formula & space group & method & result \\
\hline
Na$_2$PaMoO$_6$ & C2/m & r2SCAN & calculated E$_{gap}$ 0.46 eV \\
Cr$_3$TeO$_8$ & P6$_3$mc & r2SCAN+U & effective mass of holes in the a–b plane 2.7 mₑ; hole effective mass along c 16 mₑ \\
Hf$_3$Al$_3$C$_5$ & P6$_3$/mmc & r2SCAN & visible light transmittance of a 10 nm film 51 %; spectral width of the hyperbolic regime 0.85 eV; average interband contribution to Im(ε) in the 800–2500 nm range 0.79 \\
BiNpPuO$_2$ & Cmcm & HSE06 & calculated E$_{gap}$ 0.00 eV \\